With HSE06, we obtain for Cs₂Rb₂Na₄SeS₃ (I4mm, #107) an energy of mixing from CsRbNa2S2 and CsRbNa2Se2 in the P4mm structure of 1.802 meV/atom.